r²SCAN+rVV10 predicts that Sr3Se2S (Immm) has an avg. Bader charge (Sr) of 1.51 e, an avg. Bader charge (Se) of -1.50 e and an avg. Bader charge (S) of -1.53 e.
r²SCAN+U predicts that Mg2MnO2(BO3) (Pbam) has an avg. Bader charge (Mg) of 1.76 e, an avg. Bader charge (Mn) of 1.82 e, an avg. Bader charge (B) of 2.41 e and an avg. Bader charge (O) of -1.55 e.
r²SCAN+U gives NiNbO4 (C2/m) an avg. Bader charge (Ni) of 1.52 e, an avg. Bader charge (Nb) of 2.83 e and an avg. Bader charge (O) of -1.09 e.
r²SCAN+rVV10 gives Sr2CaUAs4 (P2/m) an avg. Bader charge (Sr) of 1.42 e, an avg. Bader charge (Ca) of 1.42 e, an avg. Bader charge (U) of 1.73 e and an avg. Bader charge (As) of -1.50 e.
r²SCAN+rVV10 gives monoclinic C10H8AgClN2 (C2/c) an avg. Bader charge (Ag) of 0.61 e, an avg. Bader charge (C) of 0.19 e, an avg. Bader charge (N) of -1.29 e, an avg. Bader charge (H) of 0.09 e and an avg. Bader charge (Cl) of -0.71 e.
DFT (r2SCAN) gives hexagonal Ti5BSb3 (P6_3/mcm) an avg. Bader charge (Ti) of 1.19 e, an avg. Bader charge (B) of -1.62 e and an avg. Bader charge (Sb) of -1.44 e.
r²SCAN+rVV10 predicts that triclinic C13H22O (P-1) has an avg. Bader charge (C) of 0.07 e, an avg. Bader charge (H) of 0.01 e and an avg. Bader charge (O) of -1.25 e.
DFT (r2SCAN) predicts that Pt9CuGa2 (P4/mmm) has an avg. Bader charge (Pt) of -0.28 e, an avg. Bader charge (Cu) of 0.50 e and an avg. Bader charge (Ga) of 1.02 e.
DFT (r2SCAN) gives tetragonal intermetallic Y2ZrCo2 (P4/mbm) an avg. Bader charge (Y) of 1.40 e, an avg. Bader charge (Zr) of 0.45 e and an avg. Bader charge (Co) of -1.62 e.
DFT (r2SCAN) predicts that Sr2NiZn3Ga4 (P-4m2) has an avg. Bader charge (Sr) of 1.37 e, an avg. Bader charge (Ni) of -0.48 e, an avg. Bader charge (Zn) of -0.30 e and an avg. Bader charge (Ga) of -0.33 e.
DFT (r2SCAN) predicts that tetragonal barium zinc tin germanide (Ba2Zn3Sn4Ge) (P-4m2) has an avg. Bader charge (Ba) of 1.28 e, an avg. Bader charge (Zn) of -0.11 e, an avg. Bader charge (Sn) of -0.43 e and an avg. Bader charge (Ge) of -0.48 e.
DFT (r2SCAN) gives monoclinic lithium europium lutetium selenide (LiEuLuSe3) (C2/m) an avg. Bader charge (Li) of 0.89 e, an avg. Bader charge (Eu) of 1.48 e, an avg. Bader charge (Lu) of 1.91 e and an avg. Bader charge (Se) of -1.43 e.